| Formula | Space group | Method | Energy relative to the composition-weighted average of Cu₂InAlTe₄ and Au₂InAlTe₄ in their I4̄2m forms [meV per atom] |
|---|---|---|---|
| AlAuCuInTe₄ | I4̄ | r²SCAN+SOC | -2.241 |